Compound & Symmetry & Case & Functional & Remark & WF [eV] \\
\hline
ZrHfN2 (11-20) surface & No. 187 & 4.7 Å thick & optB88-vdW & - & 3.82 \\
NiFe3 (010) surface & No. 71 & 9.8 Å thick & r2SCAN & - & 4.76 \\
tetragonal Heusler SnRh2Fe (100) surface & - & 4.1 Å thick & HSE06 & - & 4.33 \\
Pt2TaS3Se3 & No. 8 & two-dimensional crystal, 1 layer thick & rVV10 & doubtful & 4.82 \\